Simulation summary

Sc3InN4 (space group Pmmm) (+2.4% biaxial strain in the (010) plane, other dimensions held) was studied in GGA-PBEsol, where its energy relative to the unstrained cell equals 18.34 meV/atom and its mean in-plane stress, positive in tension equals 10.04 GPa.
Within PET-MAD-S 1.6 (machine-learned potential), B2 ruthenium aluminide (space group Pm-3m, cubic) (-0.75% (110) biaxial strain) (remark: without LO-TO splitting) is found to have a top optical phonon of 336 cm⁻¹.